Calculations on ordered ZrSi₀.₇₅Ge₁.₂₅ (Cm, monoclinic) with vdW-DF-cx (remark: doubtful: it includes the strain energy of another functional's geometry) yield an energy of mixing from ZrSi2 and ZrGe2 in the Cmcm structure of 18.74 meV/atom.